DFT results

MnV₃O₆ (P1), transition: Curie
functional: r²SCAN+U fit to orders
mean-field estimate of the Curie point from Jij fitted to spin-configuration energies: 255 K
Weiss temperature θ from a fit to spin-configuration energies: -62 K
magnon band width W_mag (fit to spin configurations): 140 meV

Bi2NiMnO6 (R3)
functional: r²SCAN+U fit to orders, mean field
mean-field estimate of the Curie point from Jij fitted to spin-configuration energies: 220 K

silver chromium diselenide (AgCrSe₂) (Fd3̄m), transition: Curie
functional: r²SCAN fit to orders, mean field
mean-field estimate of the Curie point from Jij fitted to spin-configuration energies: 216 K

Li₃Cr₃V₂S₈ (P3̄m1), transition: Curie
functional: r²SCAN fit to orders, mean field
mean-field estimate of the Curie point from Jij fitted to spin-configuration energies: 730 K

CrVO4 (Cc)
functional: r²SCAN+U+rVV10 fit to orders, mean field
mean-field estimate of the Curie point from Jij fitted to spin-configuration energies: 103 K

K₂FeVBr₆ (P2₁/c), transition: Curie
functional: r²SCAN+U fit to orders, mean field
mean-field estimate of the Curie point from Jij fitted to spin-configuration energies: 30 K

Cr₂VMoO₈ (Imm2)
functional: r²SCAN+U fit to orders, mean field
mean-field estimate of the Curie point from Jij fitted to spin-configuration energies: 247 K

CoFe₃O₆ (Cm), transition: Curie
functional: r²SCAN+U fit to orders
mean-field estimate of the Curie point from Jij fitted to spin-configuration energies: 958 K

NiF3 (C2/c), transition: Curie
functional: r²SCAN+U fit to orders, mean field
mean-field estimate of the Curie point from Jij fitted to spin-configuration energies: 291 K

cesium chromium trichloride (CsCrCl₃) (I4/mcm)
functional: r²SCAN+U+rVV10 fit to orders, mean field
mean-field estimate of the Curie point from Jij fitted to spin-configuration energies: 294 K

LiEuF₃ (P6₃/m), transition: Curie
functional: r²SCAN fit to orders, mean field
mean-field estimate of the Curie point from Jij fitted to spin-configuration energies: 22 K

MgVO₃ (Cc)
functional: r²SCAN+U fit to orders, mean field
mean-field estimate of the Curie point from Jij fitted to spin-configuration energies: 98 K

Ac₂NiVO₆ (R3̄), transition: Curie
functional: r²SCAN+U fit to orders
mean-field estimate of the Curie point from Jij fitted to spin-configuration energies: 98 K
Weiss temperature θ from a fit to spin-configuration energies: 57 K
magnon band width W_mag (fit to spin configurations): 81 meV
Dsw (energy-mapping method): 39 meV Å²

Mn₂VO₆ (P4₂/mnm), transition: Curie
functional: r²SCAN+U fit to orders, mean field
mean-field estimate of the Curie point from Jij fitted to spin-configuration energies: 278 K

V2O3 (Cmc21), transition: Curie
functional: r²SCAN+U fit to orders, mean field
mean-field estimate of the Curie point from Jij fitted to spin-configuration energies: 289 K

Ac₂CoMnO₆ (Fm3̄m)
functional: r²SCAN+U fit to orders, mean field
mean-field estimate of the Curie point from Jij fitted to spin-configuration energies: 527 K

KCr₅O₂N₄ (P3̄m1), transition: Curie
functional: r²SCAN fit to orders, mean field
mean-field estimate of the Curie point from Jij fitted to spin-configuration energies: 717 K

LuCrSe₃ (R3c), transition: Curie
functional: r²SCAN+rVV10 fit to orders, mean field
mean-field estimate of the Curie point from Jij fitted to spin-configuration energies: 123 K

Fe₃CrO₆ (R3), transition: Curie
functional: r²SCAN+U fit to orders, mean field
mean-field estimate of the Curie point from Jij fitted to spin-configuration energies: 810 K

Na₂MnF₄ (P1), transition: Curie
functional: r²SCAN fit to orders
mean-field estimate of the Curie point from Jij fitted to spin-configuration energies: 91 K
Weiss temperature θ from a fit to spin-configuration energies: -85 K
magnon band width W_mag (fit to spin configurations): 13 meV

vanadium dioxide(M1) (P2₁/c)
functional: r²SCAN+U fit to orders, mean field
mean-field estimate of the Curie point from Jij fitted to spin-configuration energies: 295 K

NiMnAc₂O₆ (R3̄), transition: Curie
functional: r²SCAN+U fit to orders, mean field
mean-field estimate of the Curie point from Jij fitted to spin-configuration energies: 496 K

CoMnO₃ (R3̄), transition: Curie
functional: r²SCAN+U fit to orders
mean-field estimate of the Curie point from Jij fitted to spin-configuration energies: 277 K
Weiss temperature θ from a fit to spin-configuration energies: -159 K
magnon band width W_mag (fit to spin configurations): 57 meV

Ba₂MnUO₆ (Fm3̄m), transition: Curie
functional: r²SCAN+U fit to orders, mean field
mean-field estimate of the Curie point from Jij fitted to spin-configuration energies: 56 K